Al11RhCa (C2/m, no. 12) | DFT-r2SCAN | bare plasma frequency ω_pl: 5.66 eV | rms band velocity at the Fermi level: 7.75 ×10⁵ m/s | figure of merit ρ_0λ: 12.8 ×10⁻¹⁶ Ω m² | min. plasma freq.: 4.44 eV | Drude plasma energy (maximum over directions): 6.73 eV | ρ × λ (best axis): 9.26 ×10⁻¹⁶ Ω m²